## CaCl4F4Pb3 (P4mm)
r2SCAN shifted to the HSE06 gap results
refractive index at 589 nm (across c): 2.07
refractive index at 589 nm (along c): 1.98

## BaCuLaS2Se (Cmcm)
r2SCAN+rVV10 shifted to the HSE06 gap results
refractive index at 589 nm (along a): 2.64
refractive index at 589 nm (along b): 2.52
refractive index at 589 nm (along c): 2.63

## InGaF4 (Cmcm)
r2SCAN shifted to the HSE06 gap results
refractive index at 589 nm (along a): 1.92
refractive index at 589 nm (along b): 1.75
refractive index at 589 nm (along c): 1.78

## C19H14Cl2O3 (P2_1)
r2SCAN+rVV10 shifted to the HSE06 gap results
refractive index at 589 nm (at 27° from a): 1.68
refractive index at 589 nm (along b): 1.77
refractive index at 589 nm (at 29° from c): 1.95

## AlB4H16K (Fddd)
r2SCAN shifted to the HSE06 gap results
refractive index at 589 nm (along a): 1.58
refractive index at 589 nm (along b): 1.54
refractive index at 589 nm (along c): 1.58

## C12H36Cl2P4W (I-42m)
r2SCAN+rVV10 shifted to the HSE06 gap results
refractive index at 589 nm (across c): 1.83
refractive index at 589 nm (along c): 1.78

## Ba6Fe25S27 (P-4m2)
r2SCAN shifted to the HSE06 gap results
refractive index at 589 nm (across c): 3.15
refractive index at 589 nm (along c): 2.24

## F2K2O5Pa2 (I4/mmm)
r2SCAN shifted to the HSE06 gap results
refractive index at 589 nm (across c): 1.80
refractive index at 589 nm (along c): 1.71

## Ca3Co2H12 (P-3m1)
r2SCAN shifted to the HSE06 gap results
refractive index at 589 nm (across c): 2.00
refractive index at 589 nm (along c): 2.03

## AcH8KN4 (C2/c)
r2SCAN shifted to the HSE06 gap results
refractive index at 589 nm (at 48° from a): 1.64
refractive index at 589 nm (at 15° from c): 1.67
refractive index at 589 nm (along b): 1.69

## S8TlV5 (Cm)
r2SCAN shifted to the HSE06 gap results
refractive index at 589 nm (along b): 3.08
refractive index at 589 nm (at 22° from c): 3.33
refractive index at 589 nm (at 37° from a): 3.73

## Cl3ITl4 (Cmmm)
r2SCAN+rVV10 shifted to the HSE06 gap results
refractive index at 589 nm (along a): 2.31
refractive index at 589 nm (along b): 2.30
refractive index at 589 nm (along c): 2.31

## CuH10C10P2O2I (C2)
r2SCAN+rVV10 shifted to the HSE06 gap results
refractive index at 589 nm (at 23° from c): 1.81
refractive index at 589 nm (along b): 2.19
refractive index at 589 nm (at 22° from a): 2.25

## DyNa3Se6Sm2 (C2/m)
r2SCAN+rVV10 shifted to the HSE06 gap results
refractive index at 589 nm (perpendicular to the ab plane): 2.43
refractive index at 589 nm (along b): 2.61
refractive index at 589 nm (along a): 2.61

## C8H9BrF3NO (P1)
r2SCAN+rVV10 shifted to the HSE06 gap results
refractive index at 589 nm (nearly perpendicular to the ab plane): 1.60
refractive index at 589 nm (at 6° from a): 1.66
refractive index at 589 nm (at 21° from b): 1.74

## Ba2EuNbO6 (C2/c)
r2SCAN shifted to the HSE06 gap results
refractive index at 589 nm (at 26° from c): 2.00
refractive index at 589 nm (along b): 2.01
refractive index at 589 nm (at 45° from a): 2.02

## Rb3NaAu2P2 (Pm)
r2SCAN+rVV10 shifted to the HSE06 gap results
refractive index at 589 nm (at 31° from a): 2.58
refractive index at 589 nm (at 46° from c): 3.63
refractive index at 589 nm (along b): 4.13

## Cu3ScTe3 (R-3)
r2SCAN shifted to the HSE06 gap results
refractive index at 589 nm (across c): 4.24
refractive index at 589 nm (along c): 4.26

## BF6InSr (P1)
r2SCAN+rVV10 shifted to the HSE06 gap results
refractive index at 589 nm (at 24° from c): 1.58
refractive index at 589 nm (at 15° from b): 1.61
refractive index at 589 nm (at 20° from a): 1.64

## C12H12N10NiO4S2 (P-1)
r2SCAN+rVV10 shifted to the HSE06 gap results
refractive index at 589 nm (at 37° from a): 1.56
refractive index at 589 nm (at 30° from c): 1.76
refractive index at 589 nm (at 54° from a): 2.17

## Cl12La7Ru (R-3)
r2SCAN+rVV10 shifted to the HSE06 gap results
refractive index at 589 nm (across c): 1.82
refractive index at 589 nm (along c): 1.71

## H3MgN2Rb (Pnma)
r2SCAN+rVV10 shifted to the HSE06 gap results
refractive index at 589 nm (along a): 1.73
refractive index at 589 nm (along b): 1.75
refractive index at 589 nm (along c): 1.79

## MoO6Sr2Ta (I4/m)
r2SCAN+U shifted to the HSE06 gap results
refractive index at 589 nm (across c): 2.39
refractive index at 589 nm (along c): 2.48

## CoFr2O3 (Cmcm)
r2SCAN+U shifted to the HSE06 gap results
refractive index at 589 nm (along a): 2.09
refractive index at 589 nm (along b): 2.05
refractive index at 589 nm (along c): 2.06